First-principles data

Bi3Sb in R3m was studied in rev-vdW-DF2, where its net magnetization equals 0.00 μ_B/atom.